Calculations on rhombohedral YCrF6 (R-3) with r2SCAN+U yield a formation energy of -3.61 eV per atom. Calculations on trigonal Rb2Ag3P2 (P-3m1) with DFT-r2SCAN yield a formation energy of -0.28 eV per atom. Calculations on tetragonal ZrNiPd2 (P4/mmm) with DFT-PBEsol yield a formation energy of -0.68 eV per atom. Calculations on orthorhombic K3NbO4 (Pmn21) with DFT-r2SCAN yield a formation energy of -2.38 eV per atom. Calculations on tetragonal Li5Pt2 (P4/mbm) with r2SCAN+rVV10 yield a formation energy of -0.43 eV per atom. With DFT-r2SCAN, we obtain for rhombohedral BaNb2V2O10 (R-3m) a formation energy of -2.21 eV per atom. Calculations on cubic CsK2Sb with DFT-r2SCAN yield a formation energy of -0.57 eV per atom. Calculations on Lu2NiBeB8 (Amm2) with DFT-r2SCAN yield a formation energy of -0.55 eV per atom.